amorphous phase of InGaZnO4 (3 K/ps quench), O atom (bonded to 3 In and 1 Zn at 2.03 to 2.20 Å), defect-free, melt-quenched sample 2 | r2SCAN (remark: such values missed their lab check; a learned potential made the glass) | quadrupole coupling C_Q of ¹⁷O: -2.36 MHz | field-gradient asymmetry η: 0.51